Calculated properties

With PET-MAD-S 1.6 (machine-learned potential), we obtain for AlGa₂Sc₄BN₈ [P1] (remark: doubtful: the cell and its end members may not have kept one structure) a mixing enthalpy with respect to Cm Sc₂GaAlN₄ and Cm Sc₂GaBN₄ of 59.84 meV atom⁻¹.